Computed values

r2SCAN+rVV10 run on (201) pyrite-type CdSe₂ surface finished: surface energy = 0.58 J/m²